Simulation summary

At the r2SCAN level, Zr3Pt4P4 (I-42m) shows a ΔHf of -0.9 eV/atom.
According to PBEsol, Al1 Cd2 Li1 Te4 (I-42m) has a reciprocal of the direction-averaged inverse hole effective mass of 0.305 m_0, a Hill shear modulus of 13.29 GPa, a Hill-averaged Young's modulus of 35.35 GPa, an elastic constant C11 of 46.67 GPa and an elastic constant C12 of 27.41 GPa.
At the HSE06+D3(BJ) level, Hf2 Se6 Ti1 (C2/m) shows a calculated E_gap of 0.7 eV.
According to r2SCAN+D3(BJ), CS2 (Cmce) (+4.5% biaxial strain in the (010) plane, other dimensions held) has a total energy per atom referenced to zero strain of 3.706 meV atom⁻¹ and an average in-plane stress (tensile positive) of 0.441 GPa.
According to r2SCAN, Ca2 O8 Ti1 Y3 (Cm) has an atomic volume of 13 Å^3/atom.
According to r2SCAN, Co1 Fe1 Rh1 V1 (Pmmm) (remark: doubtful) has a ν (Hill average) of 0.302, a longitudinal acoustic velocity (polycrystalline average) of 5.850 km/s, an aggregate shear-wave velocity VS of 3.114 km/s and a ΘD (elastic) of 446.7 K.
According to rev-vdW-DF2, Hf1 Se6 Ti1 Zr1 (Cm) has a ΔHf of -1.3 eV/atom.
At the PBEsol level, Cu1 Ga2 P1 S2 (I-4m2) (+4.5% uniaxial strain along [001], other dimensions held) shows an electron effective mass of 0.09 m_0.
At the TASK level, In5As3S3 (Pmm2) shows an electron effective mass of 0.15 m_0.
At the PBEsol level, Hf2 K1 La1 O6 (Amm2) shows an electron effective mass of 0.62 m_0.
At the HSE06 level, SrSnOSe2 (P212121) shows a calculated minimum direct band gap of 2.578 eV and a reciprocal of the direction-averaged inverse hole effective mass of 0.754 m_0.
At the HSE06 level, F6 Mo1 V1 (R-3) shows an atomic volume of 14 Å^3/atom.